We ran r²SCAN on 6H-SrIrO3 (C2/c) (remark: has imaginary modes; may be too low, without LO-TO splitting) and found that its frequency of the highest phonon mode is 651 cm^-1.

When Cu₂MgSiSe₃S (Cm) (at T = 300 K) is calculated with r²SCAN, the ω at 50% κ_ph accumulation is 31 cm^-1 and the ω at 90% κ_ph accumulation is 68 cm^-1.